Simulation summary

r2SCAN+D4 predicts that mitrofanovite Pt3Te4 (R-3m, #166) has a second-highest principal plasma energy divided by the highest of 1, an integrated solar absorptance A_sol of an optically flat surface of 36 % and a reflectivity difference ΔR between polarisations at λ = 1064 nm of 5 points. DFT-r2SCAN predicts that monoclinic Mg4ZnO5 (C2/m, #12) has a calculated density of 4.30 g/cm3, an energy relative to competing phases of 18 meV atom⁻¹ and a crystal binding energy relative to isolated atoms of 4.94 eV atom⁻¹. DFT-r2SCAN gives HoY3N4 (Pm-3m) an atomic volume of 14.6 Å³ per atom. r2SCAN+U predicts that alpha-VO(SO4) (P4/n, #85) has a calculated density of 3.40 g/cm3 and an energy relative to competing phases of 16 meV atom⁻¹. Measurements on VO(SO4) (P4/n) find a density of 3.36 g/cm³ (α, powder, X-ray density). r2SCAN's bands fitted to HSE06's (with spin-orbit coupling) gives rhombohedral ScIn3S6 (R3, #146) an energy gap Eg of the band structure used, at the HSE06+SOC level of 2.37 eV. Eliashberg theory (on r2SCAN's linear response, with PBEsol's spin-orbit correction) gives Nb5Bi (Cmmm) a Sommerfeld coefficient γ (r2SCAN, SOC-corrected where applicable) of 14.21 mJ/(mol K²), a Tc (anisotropic Eliashberg, r2SCAN, any SOC correction included) of 1.4 K, an electron-phonon coupling constant λ of 0.51, an isotropic Eliashberg Tc of 1.4 K, a r2SCAN Fermi-surface spread of the superconducting gap Δk, including any spin-orbit correction of 48 % and a clean-limit London penetration depth (r2SCAN, with any spin-orbit correction) of 69 nm. r2SCAN+rVV10 predicts that NaInCl3 (P-31m) has a pressure coefficient of the mean refractive index of 22.50 10⁻³ per GPa, a max. AOFM for longitudinal acoustic waves of 17.40 10⁻¹⁵ s³/kg and a Brillouin figure (n⁷p²/ρv)_max of 276.6 10⁻⁹ m² s/kg. at 0 K, r2SCAN gives orthorhombic Cd3PI3 (Cmc21, #36) a largest linear electro-optic coefficient at constant strain of 8.06 pm/V, a clamped (n³r)_max of 93.5 pm/V and a max. n³r^S/ε (ε parallel to the field) of 9.43 pm/V. r2SCAN with independent particles and HSE06's gap, where absorption reaches 1 per μm gives orthorhombic YAlN2 (Pna21, #33) (remark: by direct transitions alone, 0.57 eV above the indirect gap) a photon energy at which the absorption coefficient reaches 1 μm⁻¹ of 4.08 eV. a fit to the RPA's screening (on r2SCAN's bands) predicts that cubic Ga8SbP7 (F-43m, #216) has a range-separation parameter μ of 1.24 Å⁻¹. DFT-r2SCAN gives CuMg2GaS4 (I-42m) a lattice thermal conductivity along the a axis at 300 K from the Boltzmann transport equation with r2SCAN of 6.79 W m⁻¹ K⁻¹, a lattice thermal conductivity along the b axis at 300 K (BTE, r2SCAN) of 6.79 W m⁻¹ K⁻¹, a c-axis phonon thermal conductivity κph at T = 300 K (Boltzmann transport equation, r²SCAN meta-GGA) of 5.86 W m⁻¹ K⁻¹, a Λ at κ_cum/κL = 0.5 (r2SCAN phonon BTE, 300 K) of 105.3 nm, a lattice contribution to the thermal conductivity at 300 K (directional average, single isotope per element, r2SCAN + BTE) of 6.55 W m⁻¹ K⁻¹ and a four-phonon contribution to the total scattering rate of heat-carrying phonons at 300 K (BTE, r2SCAN) of 13.5 %. DFT-HSE06 gives orthorhombic BaGd2S4 (Pnma, #62) (remark: without scattering by spins) a lattice thermal conductivity κa at 300 K (Boltzmann transport, HSE06 hybrid functional) of 1.74 W m⁻¹ K⁻¹, a HSE06 phonon thermal conductivity in the b direction at 300 K from Boltzmann transport theory of 4.03 W m⁻¹ K⁻¹, a κL along c at 300 K (HSE06, phonon BTE) of 2.10 W m⁻¹ K⁻¹, an average lattice thermal conductivity without isotope scattering at 300 K from the Boltzmann transport equation using HSE06 of 2.64 W m⁻¹ K⁻¹ and a lattice thermal conductivity along the most conductive direction at 300 K from the Boltzmann transport equation with HSE06 of 4.03 W m⁻¹ K⁻¹. r2SCAN+rVV10 gives monoclinic Ta2Se3 (P21/m, #11) a calculated density of 9.98 g/cm3, an energy relative to competing phases of 7 meV atom⁻¹, a crystal binding energy relative to isolated atoms of 5.83 eV atom⁻¹ and a Fermi-level density of states of 0.38 per eV per atom. Experimentally, it has a density of 10.04 g/cm³ (Mo2S3 type, X-ray density, X-ray diffraction). DFT-r2SCAN predicts that hexagonal Er2Rh12Ge7(21-31) surface (P-6, #174) has a surface energy of 1.76 J m⁻². r2SCAN+rVV10 gives cubic Li2CdGe (Fm-3m, #225) a shear modulus of 18 GPa and a Young's modulus of elasticity of 48 GPa. G₀W₀@r2SCAN, before the exciton predicts that monoclinic NaInGeSe4 (P21/c, #14) has a calculated Eg (G0W0, no excitonic correction) of 2.92 eV. DFT-HSE06 predicts that tetragonal CuIn2AsTe2 (I-4m2, #119) has a calculated minimum direct band gap of 0.60 eV, a calculated density of 5.78 g/cm3 and an energy relative to competing phases of 3 meV atom⁻¹. DFT-r2SCAN predicts that monoclinic LiGd2RuO6 (P21/c, #14) has a shear modulus of 67 GPa and a Young's modulus of elasticity of 173 GPa. HSE06, on the structure from r2SCAN, of the electrons alone, at long wavelengths gives triclinic Li3V4O12 (P1, #1) a linear birefringence of 0.407 and a n of 2.273. DFT-r2SCAN predicts that hexagonal GdZrB4(10-12) surface (P6/mmm, #191) has a work function φ of 3.43 eV. DFT-r2SCAN predicts that monoclinic Sr5Si2N6 (C2/c, #15) has a ΔHf of -1.20 eV atom⁻¹. r2SCAN, from the optical spectrum predicts that monoclinic Hf2CoCuGe2 (P21/m, #11) (wavelength: 633, thickness: 10) has an intraband plasma frequency of 1.63 eV. r2SCAN+rVV10 predicts that hexagonal InGa3Se4 (P63mc, #186) has a calculated density of 5.17 g/cm3, an energy relative to competing phases of 19 meV atom⁻¹ and a crystal binding energy relative to isolated atoms of 3.47 eV atom⁻¹. DFT-HSE06 gives Ga-jadeite (NaGaSi2O6) a calculated minimum direct band gap of 6.56 eV.